Calculated properties

1. RbNaSiO3 [Aea2]: DFT-r2SCAN crystallographic density D_x 3.07 g/cm3, energy relative to the most stable decomposition products 45 meV atom⁻¹, cohesion energy 4.98 eV per atom
2. Sn3Te2Br2 [R-3m]: DFT-r2SCAN clamped-ion permittivity ε_∞ computed with the r2SCAN functional 14.31
3. Na3DyCl6 [P21/c]: r2SCAN+rVV10 E_f -2.4 eV per atom
4. thortveitite-type scandium disilicate: DFT-r2SCAN frequency shift per unit pressure of the highest Gamma-point phonon 5.21 cm⁻¹ per GPa, mode Grüneisen parameter of the highest-frequency zone-center phonon 0.77, frequency–pressure slope of the highest-lying Raman line 5.76 cm⁻¹ per GPa, min. mode Gruneisen parameter at Γ (wavenumbers over 50 cm⁻¹) -2.05, hydrostatic bulk modulus 171 GPa, highest Γ-point phonon frequency without LO–TO splitting 1159 cm⁻¹
5. NaSb3O4I2 [P1]: a fit to the RPA's screening (on r2SCAN's bands) screening parameter μ 1.20 Å⁻¹
6. sodium metaborate [P21]: r2SCAN+rVV10 magnetic moment 0.0 Bohr magnetons per atom
7. Cs2AuCl [P4/mmm]: DFT-HSE06 calculated band gap 1.9 eV
8. LiPt3Sn2 [P-3m1]: DFT-r2SCAN atomic volume 17 Å³ per atom